zincite (ZnO), $\mathrm{Si_{Zn}}$ center, charge +2, C3v symmetry, local vibrational mode: the highest of 3, 2-fold degenerate by RPBE at r²SCAN's lattice (remark: its lab check passed, but had no case like this) → harmonic wavenumber 828 cm-1